OH-terminated amorphous HfO2 (6.7 OH nm⁻²), surface Hf atom (bonded to 6 O, and to Cl of the adsorbate; 3.3 Å below the adsorbate-free surface's top heavy atom) beside intact adsorbed AlCl3, coverage 0.84 per nm² by r²SCAN ΔSCF on r²SCAN+rVV10 geometries (remark: its lab check passed, but had no case like this; one small patch, and a learned potential made the glass; its calibration, in a metal, may not carry over; a bond of the surface opens; less sure for a transition metal in a compound) => Hf 4f7/2 core-electron binding energy (CEBE) from the adsorbate-free substrate's vacuum level on a scale anchored to one measured line 20.86 eV
OH-terminated α-cristobalite SiO2(101) bearing 4.9 single Si–OH groups per square nanometer, Hf atom (in C10H26HfN3; bonded to 3 N, and to 2 O of the surface) of the adsorbed product of the step O-Hf(NEt2)3* → O-Hf(NHEt)(NEt2)2* + CH2=CH2 (earlier: Hf(NEt2)4 binds at O-H and loses NEt2 as HNEt2), coverage 0.61 per nm² by PBEsol ΔSCF on r²SCAN+rVV10 geometries (remark: its lab check passed, but had no case like this; its calibration, in a metal, may not carry over; the product may have lower forms; less sure for a transition metal in a compound) => Hf 4f7/2 core-electron binding energy (CEBE) from the adsorbate-free substrate's vacuum level on a scale anchored to one measured line 20.61 eV
clean Ru(0001) surface, Hf atom (bonded to 4 F, and to Ru of the surface) of intact adsorbed HfF4, coverage 0.99 per nm² by RPBE ΔSCF on r²SCAN+rVV10 geometries (remark: its lab check passed, but had no case like this; its calibration, in a metal, may not carry over; less sure for a transition metal in a compound) => E_B(Hf 4f7/2) (E_F = 0, calibrated to one experimental line) 15.67 eV
NH2- and NH-covered beta-phase Si3N4(0001) (6.0 and 6.0 per nm², respectively), Hf atom (bonded to 4 O, and to N of the surface) of intact adsorbed Hf(OMe)4, coverage 0.67 per nm² by PBEsol ΔSCF on r²SCAN+rVV10 geometries (remark: its lab check passed, but had no case like this; its calibration, in a metal, may not carry over; less sure for a transition metal in a compound) => Hf 4f7/2 core-electron binding energy (CEBE) from the adsorbate-free substrate's vacuum level on a scale anchored to one measured line 19.85 eV
bare β-Ga2O3(010), Hf atom (in Cl3Hf; bonded to 3 Cl, and to 2 O of the surface) of the adsorbed product of the step HfCl4 → HfCl3* + Cl*, coverage 0.73 per nm² by r²SCAN ΔSCF on r²SCAN+rVV10 geometries (remark: its lab check passed, but had no case like this; the surface is metastable, as it has a lower form; its calibration, in a metal, may not carry over; the product may have lower forms; less sure for a transition metal in a compound) => Hf 4f7/2 core-electron binding energy (CEBE) from the adsorbate-free substrate's vacuum level on a scale anchored to one measured line 22.99 eV